DFT results

r2SCAN+rVV10 predicts that ordered Cs2CdI1.5Br2.5 (space group P1) has a heat of formation of -1.52 eV atom⁻¹.
r2SCAN meta-GGA gives MoSBr (space group F-43m) an ε_elec from r2SCAN of 7.54.
HSEsol predicts that Cs2NaBi (space group P63/mmc) has a heat of formation of -0.46 eV atom⁻¹.
r2SCAN+rVV10 predicts that Nd3CNCl2 (space group Cm) (remark: 4f moments left out) has a total magnetic moment per atom of 0.00 μB/atom.